| crystal | symmetry | method | result |
|---|---|---|---|
| C32H40Cl4N2Pd | P-1 | r2SCAN+rVV10 shifted to the HSE06 gap | refractive index in the long-wavelength limit 1.74; electronic dielectric constant 3.04; optical constant n at 589 nm 1.78; birefringence Δn at long wavelengths 0.135; Δn at 589 nm 0.148; Abbe's number 29 |
| FrCeCuS3 | Cmcm | r2SCAN+rVV10 shifted to the HSE06 gap | refractive index in the long-wavelength limit 2.47; electronic dielectric constant 6.09; optical constant n at 589 nm 3.09; birefringence Δn at long wavelengths 0.409; Δn at 589 nm 1.034; threshold energy for direct absorption of 1 per micrometer 1.97 eV |
| CaCl2·2H2O | Pbcn | r2SCAN+rVV10 shifted to the HSE06 gap | refractive index in the long-wavelength limit 1.59; electronic dielectric constant 2.53; optical constant n at 589 nm 1.61; birefringence Δn at long wavelengths 0.004; Δn at 589 nm 0.004; Abbe's number 54 |
| CaAgAs | P4/nmm | r2SCAN shifted to the HSE06 gap | refractive index in the long-wavelength limit 3.62; electronic dielectric constant 13.1; optical constant n at 589 nm 3.92; birefringence Δn at long wavelengths 0.134; Δn at 589 nm 0.986; threshold energy for direct absorption of 1 per micrometer 0.40 eV |
| beta-NaCaAlF6 | - | r2SCAN shifted to the HSE06 gap | refractive index in the long-wavelength limit 1.37; electronic dielectric constant 1.88; optical constant n at 589 nm 1.37; birefringence Δn at long wavelengths 0.000; Δn at 589 nm 0.000; Abbe's number 120 |
| C10H14O5 | P-1 | r2SCAN+rVV10 shifted to the HSE06 gap | refractive index in the long-wavelength limit 1.65; electronic dielectric constant 2.72; optical constant n at 589 nm 1.68; birefringence Δn at long wavelengths 0.220; Δn at 589 nm 0.264; Abbe's number 28 |
| SrPdGeO5 | C2/c | r2SCAN shifted to the HSE06 gap | refractive index in the long-wavelength limit 2.44; electronic dielectric constant 5.93; optical constant n at 589 nm 2.64; birefringence Δn at long wavelengths 0.077; Δn at 589 nm 0.263; threshold energy for direct absorption of 1 per micrometer 1.72 eV |
| TlEuMo2O8 | Pbcn | r2SCAN shifted to the HSE06 gap | refractive index in the long-wavelength limit 1.99; electronic dielectric constant 3.98; optical constant n at 589 nm 2.06; birefringence Δn at long wavelengths 0.014; Δn at 589 nm 0.009; threshold energy for direct absorption of 1 per micrometer 2.71 eV |
| Tl2Ac2PaS6 | C2/m | r2SCAN+rVV10 shifted to the HSE06 gap | refractive index in the long-wavelength limit 2.26; electronic dielectric constant 5.10; optical constant n at 589 nm 2.40; birefringence Δn at long wavelengths 0.086; Δn at 589 nm 0.146; threshold energy for direct absorption of 1 per micrometer 2.32 eV |
| Tl3OCl | P63/mmc | r2SCAN+rVV10 shifted to the HSE06 gap | refractive index in the long-wavelength limit 2.62; electronic dielectric constant 6.85; optical constant n at 589 nm 3.09; birefringence Δn at long wavelengths 0.205; Δn at 589 nm 0.459; threshold energy for direct absorption of 1 per micrometer 2.00 eV |
| KBeGaAs2 | C2/m | r2SCAN shifted to the HSE06 gap | refractive index in the long-wavelength limit 2.84; electronic dielectric constant 8.09; optical constant n at 589 nm 3.17; birefringence Δn at long wavelengths 0.255; Δn at 589 nm 0.412; threshold energy for direct absorption of 1 per micrometer 1.59 eV |
| Cs2NbCl4F2 | I4/mmm | r2SCAN+rVV10 shifted to the HSE06 gap | refractive index in the long-wavelength limit 1.68; electronic dielectric constant 2.83; optical constant n at 589 nm 1.71; birefringence Δn at long wavelengths 0.068; Δn at 589 nm 0.082; threshold energy for direct absorption of 1 per micrometer 3.17 eV |
| C14H14N2O6Sn | C2/c | r2SCAN+rVV10 shifted to the HSE06 gap | refractive index in the long-wavelength limit 1.77; electronic dielectric constant 3.15; optical constant n at 589 nm 1.82; birefringence Δn at long wavelengths 0.337; Δn at 589 nm 0.388; Abbe's number 21 |
| YB12H12 | C2/c | r2SCAN shifted to the HSE06 gap | refractive index in the long-wavelength limit 1.93; electronic dielectric constant 3.72; optical constant n at 589 nm 2.05; birefringence Δn at long wavelengths 0.042; Δn at 589 nm 0.067; threshold energy for direct absorption of 1 per micrometer 1.70 eV |
| Li8Bi2Po | Immm | r2SCAN shifted to the HSE06 gap+SOC | refractive index in the long-wavelength limit 3.05; electronic dielectric constant 9.31; optical constant n at 589 nm 3.63; birefringence Δn at long wavelengths 0.134; Δn at 589 nm 0.068; threshold energy for direct absorption of 1 per micrometer 0.95 eV |
| Cs2SnTe4 | Pnma | r2SCAN+rVV10 shifted to the HSE06 gap | refractive index in the long-wavelength limit 2.98; electronic dielectric constant 8.87; optical constant n at 589 nm 3.77; birefringence Δn at long wavelengths 0.389; Δn at 589 nm 1.102; threshold energy for direct absorption of 1 per micrometer 1.26 eV |
| Li4BiGaO6 | C2 | r2SCAN shifted to the HSE06 gap | refractive index in the long-wavelength limit 1.94; electronic dielectric constant 3.75; optical constant n at 589 nm 1.99; birefringence Δn at long wavelengths 0.067; Δn at 589 nm 0.074; Abbe's number 25 |
| Fe2CrSe4 | Cm | r2SCAN shifted to the HSE06 gap | refractive index in the long-wavelength limit 4.37; electronic dielectric constant 19.1; optical constant n at 589 nm 3.78; birefringence Δn at long wavelengths 0.448; Δn at 589 nm 0.227; threshold energy for direct absorption of 1 per micrometer 0.90 eV |
| RbCuIn2Br8 | R-3 | r2SCAN+rVV10 shifted to the HSE06 gap | refractive index in the long-wavelength limit 1.94; electronic dielectric constant 3.76; optical constant n at 589 nm 2.02; birefringence Δn at long wavelengths 0.051; Δn at 589 nm 0.071; threshold energy for direct absorption of 1 per micrometer 3.09 eV |
| CaGe3Cl8 | Cm | r2SCAN+rVV10 shifted to the HSE06 gap | refractive index in the long-wavelength limit 2.02; electronic dielectric constant 4.08; optical constant n at 589 nm 2.15; birefringence Δn at long wavelengths 0.285; Δn at 589 nm 0.453; Abbe's number 8.4 |
| Ba4NpHf3O12 | Im-3m | r2SCAN shifted to the HSE06 gap | refractive index in the long-wavelength limit 1.97; electronic dielectric constant 3.87; optical constant n at 589 nm 2.00; Abbe's number 43; threshold energy for direct absorption of 1 per micrometer 4.04 eV; theoretical onset energy in excess of the band gap Eg 0.42 eV |
| Rb2NaLuCl6 | Fm-3m | r2SCAN+rVV10 shifted to the HSE06 gap | refractive index in the long-wavelength limit 1.66; electronic dielectric constant 2.77; optical constant n at 589 nm 1.68; Abbe's number 44; threshold energy for direct absorption of 1 per micrometer 6.77 eV; theoretical onset energy in excess of the band gap Eg 0.20 eV |
| C30H32N6O2 | P-1 | r2SCAN+rVV10 shifted to the HSE06 gap | refractive index in the long-wavelength limit 1.79; electronic dielectric constant 3.21; optical constant n at 589 nm 1.85; birefringence Δn at long wavelengths 0.400; Δn at 589 nm 0.472; Abbe's number 18 |
| C13H23ClO | P2_1 | r2SCAN+rVV10 shifted to the HSE06 gap | refractive index in the long-wavelength limit 1.62; electronic dielectric constant 2.61; optical constant n at 589 nm 1.63; birefringence Δn at long wavelengths 0.036; Δn at 589 nm 0.038; Abbe's number 67 |
| Cs2BaCeSe4 | P2/m | r2SCAN+rVV10 shifted to the HSE06 gap | refractive index in the long-wavelength limit 2.28; electronic dielectric constant 5.20; optical constant n at 589 nm 2.72; birefringence Δn at long wavelengths 0.190; Δn at 589 nm 0.466; threshold energy for direct absorption of 1 per micrometer 1.89 eV |
| AgF3 | P6_122 | r2SCAN shifted to the HSE06 gap | refractive index in the long-wavelength limit 2.26; electronic dielectric constant 5.09; optical constant n at 589 nm 2.84; birefringence Δn at long wavelengths 0.347; Δn at 589 nm 0.713; threshold energy for direct absorption of 1 per micrometer 2.29 eV |
| orthorhombic CuNb2O6 | - | r2SCAN shifted to the HSE06 gap | refractive index in the long-wavelength limit 2.17; electronic dielectric constant 4.73; optical constant n at 589 nm 2.23; birefringence Δn at long wavelengths 0.060; Δn at 589 nm 0.070; Abbe's number 32 |
| TlPdInF6 | C2 | r2SCAN shifted to the HSE06 gap | refractive index in the long-wavelength limit 1.59; electronic dielectric constant 2.53; optical constant n at 589 nm 1.61; birefringence Δn at long wavelengths 0.076; Δn at 589 nm 0.081; Abbe's number 34 |
| La3AlTiSe7 | P6_3 | r2SCAN+rVV10 shifted to the HSE06 gap | refractive index in the long-wavelength limit 2.85; electronic dielectric constant 8.13; optical constant n at 589 nm 2.65; birefringence Δn at long wavelengths 0.566; Δn at 589 nm 0.754; threshold energy for direct absorption of 1 per micrometer 1.34 eV |
| BaSnF4 | R-3m | r2SCAN shifted to the HSE06 gap | refractive index in the long-wavelength limit 1.71; electronic dielectric constant 2.93; optical constant n at 589 nm 1.74; birefringence Δn at long wavelengths 0.011; Δn at 589 nm 0.016; Abbe's number 30 |
| CrXeF6 | P2_1/c | r2SCAN+U+rVV10 shifted to the HSE06 gap | refractive index in the long-wavelength limit 1.65; electronic dielectric constant 2.73; optical constant n at 589 nm 1.68; birefringence Δn at long wavelengths 0.363; Δn at 589 nm 0.392; Abbe's number 31 |
| AgTe | Pnma | r2SCAN+rVV10 shifted to the HSE06 gap | refractive index in the long-wavelength limit 4.27; electronic dielectric constant 18.2; optical constant n at 589 nm 4.14; birefringence Δn at long wavelengths 1.262; Δn at 589 nm 0.332; threshold energy for direct absorption of 1 per micrometer 0.95 eV |